Computed values

amorphous HfO2 with 6.7 OH·nm⁻² following the surface reaction O-H* + Ru(cymene)(chd) → O-Ru(cymene)(chd·H)*, reaction Ru(cymene)(chd·H)* + H2 → Ru(chd·H)(H2)* + cymene (with the co-reactant's H-H bond parted), lateral cell area 1.19 nm², under 10 Pa of gas / transition-state theory on HSE06-D3(BJ)//r2SCAN+rVV10 (remark: not checked against measurements; a lower path may exist; a structure isn't fully relaxed; crowded by its periodic images; one patch of a glass that a learned potential made; the saddle may be that of another motion; with estimated vibrations) / log10 k_fwd (k_fwd in s⁻¹, adsorbed reactant) at 250 °C: 0.7
amorphous SiO2 with 4.1 OH/nm², dicarbonyl(cyclopentadienyl)(ethyl)ruthenium adsorbed on a full inhibitor layer of acetic acid (bound by AcOH + OH* → C2H3O2* + H2O; 3.4 per nm²), lateral cell area 1.45 nm², under 10 Pa of gas / transition-state theory on r2SCAN+rVV10 (remark: not checked against measurements; one patch of a glass that a learned potential made; the slab has a lower form; with estimated vibrations) / lg θ_eq for molecular adsorption at 250 °C, with no reactions considered: -7.8
pristine Cu(111), reaction [C5H7O2]* + HfCp(OMe)3 → OMe* + [C5H7O2]Hf(C5H5)(OMe)2* (HfCp(OMe)3 = (cyclopentadienyl)trimethoxohafnium) at a full inhibitor layer of acetylacetone (enol) (bound by Hacac → C5H7O2* + ½ H2; 2.7 per nm²), lateral cell area 1.48 nm², under 10 Pa of gas / transition-state theory on rev-vdW-DF2//r2SCAN+rVV10 (remark: not checked against measurements; a higher saddle may lie on the way; a product has no bond to the surface, and might desorb; an unconfirmed saddle; the product can fall back, so it assumes a further step that takes 1 s; with estimated vibrations) / log10 of the net rate per site in s⁻¹ at 150 °C, for this reaction in the absence of competing ones: -10.2 / log10 of the net rate per site in s⁻¹ at 250 °C, for this reaction in the absence of competing ones: -9.4 / log10 of the net rate per site in s⁻¹ at 350 °C, for this reaction in the absence of competing ones: -10.2
bare TiN(100), MoO2Cl2 adsorbed on a full inhibitor layer of methanesulfonic acid (bound by MeSO3H → CH3SO3* + ½ H2; 5.6 per nm²), 1.78 nm² cell / optB88-vdW//r2SCAN+rVV10 (remark: not checked against measurements; its electronic state is in doubt) / molecular adsorption energy (negative if bound): -0.51 eV
(0001) face of ruthenium with atomic oxygen adsorbed in one of every four hcp hollows (2×2 periodicity), reaction Ru(tmm)(CO)3 → C7H5O3Ru* + H* (by C-H scission, on the surface's metal atoms; Ru(tmm)(CO)3 = tricarbonyl(trimethylenemethane)ruthenium) at a full inhibitor layer of (dimethylamino)trimethylsilane (bound by SiMe3(NMe2) → SiC3H9* + C2H6N*; 1.1 per nm²), lateral cell area 1.76 nm², under 10 Pa of gas / transition-state theory on rev-vdW-DF2//r2SCAN+rVV10 (remark: not checked against measurements; assumes that the H is carried off; no path to this product was searched; the inhibitors move aside, over an unknown barrier; with estimated vibrations) / log10 of the net rate per site in s⁻¹ at 150 °C, for this reaction in the absence of competing ones: 4.2 / log10 of the net rate per site in s⁻¹ at 250 °C, for this reaction in the absence of competing ones: 4.2 / log10 of the net rate per site in s⁻¹ at 350 °C, for this reaction in the absence of competing ones: 4.1
pristine W(110), reaction HfCl4 → HfCl3* + Cl* at a full inhibitor layer of imidazole (bound by imidazole → C3H3N2* + ½ H2; 6.1 per nm²), less one molecule per cell,, 1.48 nm² periodic slab model / r2SCAN+rVV10 (remark: not checked against measurements; an unconfirmed saddle; the inhibitors move aside, over an unknown barrier) / E_TS relative to the separated reactants: -1.30 eV / activation energy E_a referenced to the adsorbed state: 0.16 eV / transition-state energy difference between the inhibited and uninhibited surfaces (inhibited − uninhibited, each at its best site): 1.72 eV